Calculated properties

compound & system & functional & remark & stable charge across the gap of GaN [e] \\
\hline
N dangling bond backed by three Ga, with the N replaced by Se, near the Al$_{2}$O$_{3}$/GaN(0001) interface & at a depth of 1.2 Å in GaN, measured from interface 2 between its N face (000-1) and Al$_{2}$O$_{3}$ & HSE06 & one site in one model; shallow levels aren't counted & 0.00 \\
Si dangling bond with N_3 back-bonding and an added F, near the Si$_{3}$N$_{4}$-on-GaN(1-100) interface & in the amorphous Si$_{3}$N$_{4}$, 5.0 Å away from interface 2 & r²SCAN & one site in one model; shallow levels aren't counted; a lower structure may be missing & 0.00 \\